Computed values

We ran r2SCAN on RuW6C7 in P-6m2 (partner: Ni(001)) and found that its work of adhesion to Ni(001) by r2SCAN is 5.84 J/m² and its wetting ratio with Ni(001) by r2SCAN is 1.14.